La2Rh4AgAs3 in No. 115, neutral vacancy on the Rh sublattice (site 2 of 3), 30-atom supercell, elemental reference states by MACE-MPA-0 (machine-learned potential) => energy of formation 1.40 eV